{"formula": "monoclinic AgSe", "sg": "C2/m", "xc": "DFT-LDA", "remark": "doubtful: it relaxed to a cell whose proportions differ from the given one's by over 8%", "volume [Å3/atom]": 19}
{"formula": "monoclinic CuGe3NiO8", "sg": "Cm", "xc": "PBEsol+U", "net magnetic moment μ [μB/atom]": 0.2}
{"formula": "orthorhombic Si3Sn", "sg": "Cmcm", "xc": "LAK", "mean density of states in a window of roughly ±0.2 eV centred on E_F [states/eV per atom]": 0.087}
{"formula": "trigonal CaNiO6Ru", "sg": "P312", "case": "keeping the BaRuNiO6 lattice", "xc": "PBEsol+SOC", "calculated E_gap [eV]": 0.0}
{"formula": "orthorhombic AgCaTe3Y", "sg": "Cmcm", "xc": "DFT-LDA", "direction-averaged hole mass m_h (harmonic mean) [m_0]": 0.355}
{"formula": "MgHgPb2As3P", "sg": "P1", "xc": "HSE06 hybrid DFT", "heat of formation [eV atom⁻¹]": -0.1}
{"formula": "hexagonal MgSe2Sn", "sg": "P63mc", "xc": "rVV10", "lowest zone-centre optic mode frequency (negative when imaginary) [cm-1]": 22.86}
{"formula": "tetragonal GaPt2Sc", "sg": "P4/mmm", "xc": "HSE06 hybrid DFT", "remark": "without LO-TO splitting", "top zone-centre optical mode [cm-1]": 307}